compound	symmetry	functional	remark	energy of mixing from ZrTiSn and HfTiSn in the P-62m structure [meV/atom]
HfZr2Ti3Sn3	Amm2, no. 38	BLYP	doubtful: it includes the strain energy of another functional's geometry	0.212